CoNiCdGe (P4mm) was studied in DFT-PBEsol, where its unit-cell edge length a equals 2.845 Å, its c-axis lattice parameter equals 6.518 Å, its density equals 9.529 g/cm3, its ⟨dNN⟩ equals 2.499 Å and its shortest interatomic distance d_min equals 2.386 Å.
A sheet of In2Sb6Se6Te5S was studied in HSEsol, where its valence band maximum below the vacuum level equals 5.67 eV.
O substituting for N (site 1 of 2) in β-Si3N4 (P63/m) (1 in 16) was studied in DFT-r2SCAN, where its ΔE_sub equals 1.50 eV.
A free-standing 2D crystal of Zr3Cl2F4 was studied in DFT-PBE (remark: doubtful: the cell and its end members may not have kept one structure), where its ΔE_mix vs. isostructural 2D ZrCl2 and 2D ZrF2 equals -12.04 meV per atom.
Within r²SCAN+D3(BJ), AsP (R3m) (remark: doubtful: it includes the strain energy of another functional's geometry) is found to have a ΔE_mix vs. R-3m As and R-3m P of 43.77 meV per atom.
As substituting for Sn (next to 3 Ge and 1 Si) in Sn2Ge5Si (P3m1) (1 in 8) was studied in DFT-PBEsol, where its unit-cell edge length a equals 4.140 Å, its c-axis lattice parameter equals 13.52 Å, its mean dopant–neighbour distance over the 4 closest atoms equals 2.505 Å and its relative variation of the volume per atom equals -0.865 %.
Within DFT-PBEsol, the (010) facet of Ge2Sb2Te5 (Cm) (12.0 Å film) is found to have a surface energy γ of 0.23 J/m2.
The (100) facet of Na2TeO3 (Pma2) (21.2 Å film) was studied in DFT-PBE, where its conduction band minimum below the vacuum level equals 1.59 eV.
A neutral vacancy on the tellurium sublattice (VTe) (site 1 of 4) in a sheet of Sb4AsTe4Br (20-atom cell) was studied in DFT-PBEsol (remark: doubtful), where its valence band maximum below the vacuum level equals 5.35 eV.
A neutral vacancy on the germanium sublattice (VGe) (8-fold site) in HfGe2 (Cmcm) (30-atom cell, Hf-rich) was studied in TPSS (remark: doubtful: it includes the strain energy of another functional's geometry), where its formation energy equals 0.09 eV.
Within optB88-vdW, ZrP2 (Pnma) is found to have a density of states within about 0.4 eV of the Fermi energy of 0.172 states/eV per atom.
Within DFT-PBEsol, Co2Ta5NbS12 (P321) is found to have a density of states within about 0.4 eV of the Fermi energy of 0.483 states/eV per atom and an energy of mixing ΔE_mix (reference states: CoTa3S6 and CoNb3S6, both in space group P6322) of -1.275 meV per atom.
A (11-20) film of CdHgS2 (about 8 Å thick) was studied in revPBE, where its conduction band minimum below the vacuum level equals 4.36 eV.
Within DFT-PBEsol, the (110) facet of Fe2CoNi (P4/mmm) (6.1 Å film) is found to have a magnetization M of 2.04 μ_B/atom.
The (100) facet of ThRu2Ge2 (I4/mmm) (8.5 Å film) was studied in DFT-r2SCAN, where its work function equals 4.23 eV.
The (11-20) facet of GaBN2 (R3m) (7.2 Å film) was studied in HSE06@PBE, where its conduction band minimum below the vacuum level equals 2.88 eV.